At the HSE06 level, an N dangling bond (backed by three Ga) with added F near the interface of Al2O3 on GaN(0001) (1.3 Å deep in GaN, interface 2, N-face (000-1) GaN/Al2O3) (remark: one site in one model; a lower structure may be missing; the passivant doesn't stay bonded at the defect; the defect moves or rebonds away from this site; this method missed its lab check) shows a 0/-1 trap level above the GaN valence band edge of 1.46 eV and a -1/-2 trap level above the GaN valence band edge of 1.97 eV. At the HISS level, an O vacancy near the interface of SiO2 on the polar faces of GaN (a-SiO2/GaN(000-1) N-face, interface 2, 2.7 Å into the a-SiO2, site bonded to 2 Si) (remark: one site in one model; a metastable level in HSE06; the same calculation in HSE06 missed its lab check) shows a +1/0 trap level above the GaN valence band edge of 2.99 eV.